Calculated properties

SiH4* → SiH3* + H* on Mo(110) already carrying 10.7 × 10¹⁴ O adatoms/cm², surface cell area 1.12 nm² | harmonic transition-state theory on rev-vdW-DF2 (remark: this method missed its lab check on clean surfaces' barriers; the layer has a lower arrangement that the search missed; any barrier to entering the layer is left out) | log10 of the reactive uptake coefficient at 300 °C, excluding site blocking by the layer -0.9
elementary step CH3CH2I* → CH2CH2I* + H* on EtCp-covered Ru(0001) (1.9 EtCp nm⁻²), surface cell area 1.59 nm² | harmonic transition-state theory on optB88-vdW//rev-vdW-DF2 (remark: the same calculation in rev-vdW-DF2 missed its lab check on clean surfaces' barriers; any barrier to entering the layer is left out; the saddle is mainly another motion than the bond's breaking; may be too fast, as any rise to the separated fragments isn't counted; a reactant or product has no intact minimum; further bonds break past the saddle) | log10 of the reactive uptake coefficient at 300 °C, excluding site blocking by the layer 0.0